{"compound": "TiBr4 on an initially clean (110) surface of RuAl", "system": "coverage 1.00 per nm², reacted: split into TiBr3 (on Al and Ru) and Br (on Ru), 1 Br-Ti bond opened", "method": "vdW-DF2", "remark": "the same calculation in r2SCAN+rVV10 missed its lab check; other products may be lower", "reactive adsorption energy from the gas (negative if exothermic) [eV]": -2.16}
{"compound": "non-crystalline In-Ga oxide of metal composition In:Ga = 2:1", "system": "O atom (bonded to 2 In and 2 Ga; 2.75 Å from the defect) at interstitial H (charge +1; as a hydroxyl; nearest metals Ga at 2.4 Å, In at 2.4 Å, Ga at 2.6 Å, Ga at 2.6 Å and In at 2.8 Å)", "method": "HSE06 on r2SCAN geometries", "remark": "such values missed their lab check; a learned potential made the glass; includes a lasting rearrangement of the glass", "¹⁷O NMR quadrupolar coupling parameter C_Q [MHz]": -2.16}
{"compound": "4H-SiC(0001) slab with one H atom bonded to each top-layer Si atom", "system": "O atom (in OH; bonded to H, and to Si of the surface; accepting an H bond from O) of reacted O2 (split into 2 × OH (with H from the slab, on Si)), coverage 1.02 × 10¹⁴ cm⁻²", "method": "r2SCAN ΔSCF on r2SCAN+rVV10 geometries", "remark": "not checked against measurements; other products may be lower", "O 1s core-level shift with respect to O bound to 2 H atoms in gaseous H2O [eV]": -2.25, "O 1s binding-energy shift excluding final-state relaxation, relative to O coordinated to 2 H in gaseous H2O [eV]": 0.83, "core-hole screening part of the O 1s CLS relative to O coordinated to 2 H in an isolated H2O molecule [eV]": -3.08}
{"compound": "gas-phase reaction CH3CH2SH + cyclo[OSiH2OSiH2OSiH2OSiH2] → CH3CH2SSiH2OSiH2OSiH2OSiH2OH", "system": "second reactant: a molecular model of a siloxane ring of four Si; surface modeled: silica", "method": "ωB97X-D3(BJ)", "Si Hirshfeld charge (reaction site, product) [e]": 0.39}
{"compound": "cubic tungsten", "space_group": "Im-3m", "system": "Mn substituting for W at the unstable stacking fault for 1/2[11-1] slip on (112)", "method": "r2SCAN", "Bader charge of Mn at the site nearest the fault plane [e]": 0.28, "nearest-neighbour distance of Mn at the site closest to the fault plane [Å]": 2.675, "QTAIM charge of Mn at a site remote from the fault [e]": 0.36, "nearest-neighbor distance of Mn far from the fault [Å]": 2.744, "relaxation volume at a bulk-like site far from the fault plane [Å^3]": -2.2}
{"compound": "Ce-doped monoclinic ZrO2 (P21/c) with 12.5% of the cations substituted and the dopants clustered on neighboring sites", "system": "fully relaxed Zr28Ce4O64 supercell", "method": "r2SCAN+rVV10", "remark": "not checked against measurements", "computed energy band gap (counting any defect levels) [eV]": 2.42}
{"compound": "lone Rh adatom on Mo(110) with 0.5 ML of O preadsorbed at threefold hollows in a (2×1) pattern", "system": "including reactive configurations with the surface", "method": "r2SCAN+rVV10", "remark": "this method missed its lab check; it reacts with the surface, and a lower structure may well be missing", "adatom adsorption energy vs. free atom, sign chosen so that positive means bound [eV]": 4.77}
{"compound": "the aqueous cleavage of the Si-O bond of Si(OH)3-OAl(OH)2(H2O) (a cluster model of a silicate of Al) by H3PO4", "system": "3 further explicit waters, etchant at 1 mol/L, associative path", "method": "ωB97M-V/SMD//B3LYP-D4", "remark": "this method missed its lab check; includes the metal's uptake of water; the metal may hold too few waters; forms with a further bridge, which can be much lower, were left out", "electronic energy of the post-reaction complex with respect to the separated reactants [kJ/mol]": -75.3}